DFT results

Task: estimate the r2SCAN ΔSCF result for the nearest metal to an H on metal at an O vacancy holding one H (charge -1; with two electrons trapped on metals) in low-density amorphous structure of InGaZnO<sub>4</sub> at 5.24 grams per cubic centimetre (remark: not checked against measurements; a learned potential made the glass; without the cell's charged background, about 0.2 eV higher per unit of positive charge; some sites may ionize in a larger cell; some sites include a lasting rearrangement of the glass; most sites are probably less stable than at charge +1).
Answer: Ga 2p core-level shift (CLS) averaged over 15 Ga sites and referenced to the mean Ga binding energy in the defect-free film -0.02 eV, minimum Ga 2p core-level binding-energy shift over 15 Ga sites (relative to the Ga mean in the defect-free film) -0.45 eV, Ga 2p core-level binding energy shift relative to the Ga average in the defect-free film (maximum over 15 sites where the atom is Ga) 0.53 eV, mean Ga 2p binding-energy shift of the 12 sites coordinated by 3 O and 1 H, referenced to the mean for Ga in the defect-free film 0.02 eV and mean Ga 2p binding-energy shift of the 3 sites coordinated by 4 O and 1 H, referenced to the mean for Ga in the defect-free film -0.20 eV